{"formula": "CsCl-type CeTe", "xc": "r2SCAN+rVV10", "average volume of cerium atoms by Bader partitioning [Å3]": 24.1, "average volume of tellurium atoms by Bader partitioning [Å3]": 34.9}
{"formula": "TlIBr", "sg": "I4/mmm", "xc": "r2SCAN+rVV10", "average volume of thallium atoms by Bader partitioning [Å3]": 31.5, "average volume of iodine atoms by Bader partitioning [Å3]": 46.2, "average volume of bromine atoms by Bader partitioning [Å3]": 33.8}